Simulation summary

With SevenNet-0 (machine-learned potential), we obtain for V3C2 (space group Cmcm) a lowest zone-center optical phonon frequency (negative if imaginary) of 78.46 1/cm.

Calculations on LiSeO4 (space group P-1) with MACE-MPA-0+D3(BJ) (machine-learned potential) yield a lowest zone-center optical phonon frequency (negative if imaginary) of 92.87 1/cm.

With PBEsol, we obtain for Zn3Rh4P (space group I4/mmm) a lowest zone-center optical phonon frequency (negative if imaginary) of 82.19 1/cm.

With r2SCAN+D3(BJ), we obtain for C18H14O2S2 (space group P-1) (2 GPa) a lowest zone-center optical phonon frequency (negative if imaginary) of 65.45 1/cm.

With MACE-MPA-0 (machine-learned potential), we obtain for ZrSn2O4 (space group P4_2/mbc) a lowest zone-center optical phonon frequency (negative if imaginary) of 47.74 1/cm.

Calculations on CdBa5 (space group C2/m) with PBEsol yield a lowest zone-center optical phonon frequency (negative if imaginary) of 36.50 1/cm.

Calculations on Al4Ni2CoTa (space group P4/mmm) with PET-OMat-S (machine-learned potential) yield a lowest zone-center optical phonon frequency (negative if imaginary) of 82.08 1/cm.

Calculations on CdBa4O5 (space group I4/m) with PBEsol yield a lowest zone-center optical phonon frequency (negative if imaginary) of -152.6 1/cm, a mean electronic dielectric constant ε_∞ of 4.723, an orientationally averaged refractive index in the long-wavelength limit of 2.173 and a birefringence Δn (n_e − n_o) of -0.018.

With CAM-B3LYP, we obtain for BiBaK (space group F-43m) a lowest zone-center optical phonon frequency (negative if imaginary) of 81.38 1/cm.

With HSEsol, we obtain for Ta2Mo3 (space group I4/mmm) a lowest zone-center optical phonon frequency (negative if imaginary) of 87.30 1/cm.

Calculations on Sn2Be2P3Sb (space group C2) with PET-OMAD-S (machine-learned potential) yield a lowest zone-center optical phonon frequency (negative if imaginary) of 81.45 1/cm.

Calculations on NiFe6Mn (space group Pmm2) with PET-OMat-S (machine-learned potential) yield a lowest zone-center optical phonon frequency (negative if imaginary) of 97.58 1/cm.

Measurements on Ba0.5Sr0.5TiO3 (alloy, Pm-3m) find an electronic permittivity of 5.43 (298 K, square of refractive index, film deposited at 25% OMR, refractive index squared) and a refractive index of 1.97 (film, at 800 nm). With PBEsol, we obtain for BST50 (space group P4mm) (+1.6% (001) biaxial strain, out-of-plane dimension fixed) a lowest zone-center optical phonon frequency (negative if imaginary) of -183.0 1/cm, a mean electronic dielectric constant ε_∞ of 6.310, an orientationally averaged refractive index in the long-wavelength limit of 2.512 and a birefringence Δn (n_e − n_o) of -0.075.

With PET-OMat-S+D3(BJ) (machine-learned potential), we obtain for K2SiBr6 (space group I4/m) a lowest zone-center optical phonon frequency (negative if imaginary) of 23.98 1/cm.

With PET-MAD-S 1.6 (machine-learned potential), we obtain for SnAl2ZnN4 (space group I-42m) a lowest zone-center optical phonon frequency (negative if imaginary) of 176.8 1/cm.

With PBEsol, we obtain for CuIrWNb (space group Pmm2) a lowest zone-center optical phonon frequency (negative if imaginary) of 87.49 1/cm.

With PBEsol, we obtain for copper indium diselenide (space group R-3m) a lowest zone-center optical phonon frequency (negative if imaginary) of 57.11 1/cm.

Calculations on Sc4Ag2LiAl (space group R-3m) with PET-OMat-S (machine-learned potential) yield a lowest zone-center optical phonon frequency (negative if imaginary) of 65.63 1/cm.

Calculations on K2LuCeF8 (space group P4/mmm) with SevenNet-0 (machine-learned potential) yield a lowest zone-center optical phonon frequency (negative if imaginary) of 24.18 1/cm.

Calculations on C10H8P3O6V (space group C2) with rVV10 yield a lowest zone-center optical phonon frequency (negative if imaginary) of -210.3 1/cm.

With SevenNet-0 (machine-learned potential), we obtain for CuPtCo4 (space group Pmm2) a lowest zone-center optical phonon frequency (negative if imaginary) of 53.96 1/cm.

With PET-OMat-S (machine-learned potential), we obtain for GaZnNb (space group P6_3/mmc) a lowest zone-center optical phonon frequency (negative if imaginary) of 78.99 1/cm.

Calculations on CaLaAg2Pb2 (space group P-3m1) with MACE-MPA-0 (machine-learned potential) yield a lowest zone-center optical phonon frequency (negative if imaginary) of -41.29 1/cm.

Calculations on AlAg8 (space group C2/m) with PET-OMat-S (machine-learned potential) yield a lowest zone-center optical phonon frequency (negative if imaginary) of 73.34 1/cm.

With PBEsol, we obtain for Al2GaZnMg (space group I4mm) a lowest zone-center optical phonon frequency (negative if imaginary) of 98.76 1/cm.

With MACE-MPA-0 (machine-learned potential), we obtain for NbPbBaNaO6 (space group F-43m) a lowest zone-center optical phonon frequency (negative if imaginary) of -111.4 1/cm.

Calculations on MnIr5Nb2 (space group Amm2) with PET-OMat-S (machine-learned potential) yield a lowest zone-center optical phonon frequency (negative if imaginary) of 90.37 1/cm.

With PBEsol, we obtain for Al2In4P3As3 (space group P3m1) a lowest zone-center optical phonon frequency (negative if imaginary) of 31.03 1/cm.

Calculations on C10H8Br2Fe (space group P2_1) (3 GPa) with PET-OMat-S+D3(BJ) (machine-learned potential) yield a lowest zone-center optical phonon frequency (negative if imaginary) of 48.06 1/cm.

Calculations on C6H9FO4 (space group P212121) (at 2 GPa) with r2SCAN+D3(BJ) yield a lowest zone-center optical phonon frequency (negative if imaginary) of 51.91 1/cm.

Calculations on Ag3SbTe4 (space group C2/m) with PET-MAD-S 1.6 (machine-learned potential) yield a lowest zone-center optical phonon frequency (negative if imaginary) of 26.25 1/cm.

Calculations on CaNaP (space group F-43m) with N12 yield a lowest zone-center optical phonon frequency (negative if imaginary) of 185.4 1/cm, a mean electronic dielectric constant ε_∞ of 6.027, a photon energy at which the absorption coefficient reaches 10 μm⁻¹ of 2.191 eV, a reflectance at 589 nm of 28.90 %, a RI at 589 nm of 3.285 and an Im(ñ) at 589 nm of 0.349.